The band of the symmetric C-H stretch of CH3 bonded to N (6 modes per cell) at the reacting site after the step Ge-O-H* + Hf(NMe2)4 → Ge-O-Hf(NMe2)3* + HNMe2 (earlier: GeCl4 binds at O-H and loses Cl as HCl, then H2O replaces the grafted group's Cl with OH, releasing HCl (three times)) on SiO2(101) (α-cristobalite, 4.9 single silanols/nm²) (1.6 nm² surface cell) was studied in r²SCAN+rVV10 (remark: such values missed their lab check in r2SCAN+rVV10; the product may have lower forms), where its harmonic wavenumber (intensity-weighted mean) equals 2938 cm-1, its anharmonic wavenumber (Morse estimate) equals 2806 cm-1 and its harmonic wavenumber with D in place of H equals 2110 cm-1.